Formula, Symmetry, System, Theory, Remark, Result
OSG network (SiCOH) of composition Si30C10O55H30 with a third as many CH3 groups as silicon atoms, -, "one triplet O2 molecule, lowest-energy solute site in one amorphous cell, centred 2.93 Å from the nearest atom of the solute-free host, minimum solute–host separation r(O–H) = 2.85 Å", r²SCAN on r²SCAN+rVV10 geometries, not checked against measurements; the glass is a bond-switching model; the search can miss sites where the gas takes an electron or reacts, "solution energy (from the free gas, negative if bound) -0.09 eV"
borophosphosilicate glass with a 3:2:14 molar ratio of boron to phosphorus to silicon (model composition Si28B6P4O75), -, "one H2O molecule, lowest-energy solute site in one amorphous cell, centred 1.99 Å from the nearest atom of the solute-free host, minimum solute–host separation r(H–O) = 1.54 Å", PBE0-D3(BJ) on r²SCAN+rVV10 geometries, not checked against measurements; the glass is a bond-switching model, "solution energy (from the free gas, negative if bound) -1.00 eV"
TiN (titanium nitride), Fm-3m, "I bound to the N vacancy, 6 Ti and 12 N around I, counting N vacancy formation relative to pure N, I supplied by HI with loss of H2", DFT (r2SCAN), "not checked against measurements; the small cell strains the trapped impurity, raising its energy", solution energy (without zero-point energy) 11.61 eV; solution energy (with zero-point energy) 11.65 eV
CoSi (cobalt silicide), P213, "O bound to the Si vacancy, O coordinated by 1 Si and 3 Co, vacancy formation energy included, O referenced to O2 gas and removed Si to elemental Si", r²SCAN+rVV10 on rescaled r²SCAN geometries, not checked against measurements, solution energy (without zero-point energy) 1.90 eV; solution energy (with zero-point energy from r2SCAN) 1.94 eV
amorphous Si2N2O, -, "one He atom, at one cell's lowest site, centred 2.48 Å from the nearest atom of the undisturbed glass, closest contact He to O 2.50 Å", rev-vdW-DF2 on r²SCAN+rVV10 geometries, not checked against measurements; a learned potential made the glass, "solution energy (from the free gas, negative if bound) 0.11 eV"
H12Si108 model of a-Si:H with 10% H, -, "one CO2 molecule, lowest-energy solute site in one amorphous cell, centred 2.11 Å from the nearest atom of the solute-free host, minimum solute–host separation r(O–H) = 2.26 Å", r²SCAN+rVV10, "not checked against measurements; a learned potential made the glass; for the intact gas, which may also react with the glass", "solution energy (from the free gas, negative if bound) 0.09 eV; zero-point correction to the solution energy 0.03 eV"
Mo2C (molybdenum carbide), Pbcn, Ru incorporated on the Mo sublattice (Ru_Mo), optB86b-vdW on r²SCAN geometries, not checked against measurements, solution energy (against bulk Ru and bulk Mo) 0.86 eV
Ru interstitial in a-Zn2SiO4, -, "in charge state +4, EF = (E_VBM + E_CBM)/2, averaged over the most favourable site per cell", HSE06 on r²SCAN geometries, not checked against measurements; a learned potential made the glass, solution energy (against a free Ru atom) -3.12 eV
"Sn_i in CDO (SiCOH), CH3/Si = 2/3", -, "in charge state +1, EF = (E_VBM + E_CBM)/2, averaged over the most favourable site per cell", DFT (r2SCAN), not checked against measurements; the glass is a bond-switching model, solution energy (against bulk Sn) 2.50 eV; solution energy (against a free Sn atom) -0.63 eV
Ta4N5, I4/m, interstitial Cu, DFT (r2SCAN), not checked against measurements, solution energy (against bulk Cu) 2.53 eV
isolated Ru atom dissolved interstitially in a-C:H (H atomic fraction 36%), -, "q = 0, ensemble mean over amorphous models, lowest-energy site in each", DD-PBE0 on r²SCAN geometries, not checked against measurements; the glass is a bond-switching model; the glass settled further in some cells, solution energy (against a free Ru atom) -2.84 eV
AuAl2, Fm-3m, "N trapped at a vacancy of Al, N next to 4 Al, one Au atom moved from its own site to a site of Al, including the vacancy's formation, N taken from NH3 with release of H2, removed Al referred to the pure element", r²SCAN+rVV10 on rescaled r²SCAN geometries, not checked against measurements, solution energy (without zero-point energy) 2.85 eV; solution energy (with zero-point energy from r2SCAN) 2.41 eV
Pt, Fm-3m, "F interstitial (F_i), energetically preferred site, F with 4 neighboring Pt, referenced to F2 gas", RPBE on rescaled r²SCAN geometries, "not checked against measurements; run without spin, though r2SCAN would give the crystal moments", solution energy (without zero-point energy) 2.63 eV; solution energy (with zero-point energy from r2SCAN) 2.66 eV
Mo interstitial in a-W2N, -, "atom relaxed after insertion at the largest voids, unweighted mean over sites", DFT (r2SCAN), not checked against measurements; a learned potential made the glass; the glass settled further at some sites, solution energy (against bulk Mo) 0.63 eV
an extra Cu atom in amorphous Zr2Al2O7, -, "charge +1, Fermi level at mid-gap, mean over cells' lowest sites", DD-PBE0 on r²SCAN geometries, not checked against measurements; a learned potential made the glass; the glass settled further in some cells, solution energy (against a free Cu atom) -2.40 eV
NiSi (nickel silicide), Pnma, "Cl interstitial (Cl_i), most stable site, Cl takes a site of Si and pushes that atom out, Cl next to 6 Ni and 3 Si, one Si atom moved from its own site to a site of Ni, host Ni displaced off the lattice sites, Cl taken from HCl with release of H2", PBEsol on rescaled r²SCAN geometries, "not checked against measurements; the small cell strains the interstitial, raising its energy", solution energy (without zero-point energy) 5.48 eV; solution energy (with zero-point energy from r2SCAN) 5.47 eV